Simulation summary

| formula | symmetry | system | theory | remark | result |
|---|---|---|---|---|---|
| spinel CoCr2O4 | Fd-3m | -2.4% biaxial strain in the (001) plane, other dimensions held | DFT (PBEsol) | - | mean distance to the closest neighbouring atom 1.930 angstrom; minimum first-shell distance around Co 1.918 angstrom; first-shell Co bond distance (max.) 1.918 angstrom |
| Al2SeS | - | sheet, keeping the Ga2SeS lattice | DFT (PBE) | - | mean distance to the closest neighbouring atom 2.414 angstrom; separation of the outermost nuclei along the surface normal 4.772 angstrom; average distance from the Al site to its 4 nearest neighbors 2.458 angstrom |
| rutile-type MnF2 | - | (001) biaxial strain, ε_∥ = +3.6%, ε_⊥ = 0 | DFT (PBEsol) | not the ground state | mean distance to the closest neighbouring atom 2.154 angstrom; minimum first-shell distance around F 2.154 angstrom; first-shell F bond distance (max.) 2.209 angstrom |
| InGa3Sb4 | P3m1 | +3% biaxial strain in the (0001) plane, other dimensions held | DFT (PBEsol) | - | mean distance to the closest neighbouring atom 2.710 angstrom; minimum first-shell distance around Ga 2.683 angstrom; first-shell Ga bond distance (max.) 2.736 angstrom |
| Ba2HfMnO6 | P4/mmm, tetragonal | keeping the Ba2TiMnO6 lattice | DFT (PBE) | - | mean distance to the closest neighbouring atom 2.114 angstrom; average distance from the Hf site to its 6 nearest neighbors 2.034 angstrom |
| SnGe3S4 | Pm, monoclinic | +1% [100] uniaxial strain, lateral dimensions fixed | DFT (PBEsol) | - | mean distance to the closest neighbouring atom 2.553 angstrom; minimum first-shell distance around Ge 2.502 angstrom; first-shell Ge bond distance (max.) 3.025 angstrom |
| VPO5 | C2/m, monoclinic | shear strain of +4.5% between the [010] and [100] directions | DFT (PBEsol) | - | mean distance to the closest neighbouring atom 1.551 angstrom; minimum first-shell distance around O 1.540 angstrom; first-shell O bond distance (max.) 1.567 angstrom |
| LiTlSnAs2 | P-4m2 | on the lattice of LiTlSnP2 | DFT (PBE) | - | mean distance to the closest neighbouring atom 2.743 angstrom; average distance from the As site to its 4 nearest neighbors 2.667 angstrom |
| Co3Pd3In2Sn2 | Pmm2 | on the lattice of Co3Pd3In2Bi2 | DFT (PBEsol) | - | mean distance to the closest neighbouring atom 2.571 angstrom; average distance from the Sn site to its 9 nearest neighbors 2.749 angstrom |
| Ga5AlP6 | Cm, monoclinic | shear strain of +2.25% between the [001] and [010] directions | DFT (PBE) | - | mean distance to the closest neighbouring atom 2.374 angstrom; minimum first-shell distance around Ga 2.374 angstrom; first-shell Ga bond distance (max.) 2.395 angstrom |
| SrMg2Bi2 | P-3m1 | +2.4% uniaxial strain along [11-20], other dimensions held | DFT (PBEsol) | - | mean distance to the closest neighbouring atom 3.035 angstrom; minimum first-shell distance around Bi 2.942 angstrom; first-shell Bi bond distance (max.) 2.969 angstrom |
| LiBiO3 | R-3c | on the lattice of LiNbO3 | DFT-LDA | - | mean distance to the closest neighbouring atom 1.800 angstrom; average distance from the Bi site to its 6 nearest neighbors 2.032 angstrom |
| PbZrBr6 | - | sheet, +3% biaxial strain in its plane | r2SCAN meta-GGA | - | mean distance to the closest neighbouring atom 2.699 angstrom; separation of the outermost nuclei along the surface normal 3.073 angstrom; minimum first-shell distance around Pb 3.048 angstrom; first-shell Pb bond distance (max.) 3.048 angstrom |
| TiCoCuAl | Pmmm, orthorhombic | keeping the TiCoPtAl lattice | DFT (PBE) | - | mean distance to the closest neighbouring atom 2.623 angstrom; average distance from the Cu site to its 12 nearest neighbors 2.728 angstrom |
| NaLiNb2O6 | R3, rhombohedral | shear strain of +4.5% between the [0001] and [11-20] directions | DFT (PBE) | - | mean distance to the closest neighbouring atom 1.963 angstrom; minimum first-shell distance around Nb 1.884 angstrom; first-shell Nb bond distance (max.) 2.149 angstrom |
| ZrVTa2Ti2C6 | P3m1, trigonal | (0001) biaxial strain, ε_∥ = -3%, ε_⊥ = 0 | DFT (PBEsol) | - | mean distance to the closest neighbouring atom 2.129 angstrom; minimum first-shell distance around Ti 2.104 angstrom; first-shell Ti bond distance (max.) 2.144 angstrom |
| Ta3Si | Pm-3n | on the lattice of V3Si | r2SCAN meta-GGA | - | mean distance to the closest neighbouring atom 2.408 angstrom; average distance from the Ta site to its 14 nearest neighbors 2.718 angstrom |
| BiSbS3 | - | sheet | DFT (PBEsol) | - | mean distance to the closest neighbouring atom 2.724 angstrom; separation of the outermost nuclei along the surface normal 6.534 angstrom; unit cell dimension a 3.924 angstrom; average distance from the S site to its first coordination shell 2.798 angstrom |
| WMo3S8 | Imm2, orthorhombic | shear strain of +3.6% between the [100] and [001] directions | PBE+D3(BJ) | - | mean distance to the closest neighbouring atom 2.387 angstrom; minimum first-shell distance around Mo 2.385 angstrom; first-shell Mo bond distance (max.) 2.415 angstrom |
| Ga2AlAsSb2 | Imm2, orthorhombic | shear strain of +1.5% between the [001] and [100] directions | DFT (PBE) | - | mean distance to the closest neighbouring atom 2.597 angstrom; minimum first-shell distance around As 2.528 angstrom; first-shell As bond distance (max.) 2.558 angstrom |
| SrLa2Hf3O9 | P-3m1, trigonal | keeping the SrLa2Ti3O9 lattice | DFT (PBEsol) | - | mean distance to the closest neighbouring atom 2.104 angstrom; average distance from the Hf site to its 6 nearest neighbors 1.953 angstrom |
| Bi4OSe5 | - | sheet | DFT (PBEsol) | - | mean distance to the closest neighbouring atom 2.699 angstrom; separation of the outermost nuclei along the surface normal 7.160 angstrom; unit cell dimension a 4.008 angstrom; lattice parameter b 6.949 angstrom; average distance from the O site to its 3 nearest neighbors 2.322 angstrom |
| Pb5STe4 | I4/mmm, tetragonal | shear strain of +3.38% between the [001] and [100] directions | DFT (PBE) | - | mean distance to the closest neighbouring atom 3.150 angstrom; minimum first-shell distance around S 2.979 angstrom; first-shell S bond distance (max.) 3.241 angstrom |
| Pb3Zn3TeS2Se3 | P31m, trigonal | keeping the Hg3Zn3TeS2Se3 lattice | DFT (PBE) | - | mean distance to the closest neighbouring atom 2.464 angstrom; average distance from the Pb site to its 4 nearest neighbors 2.833 angstrom |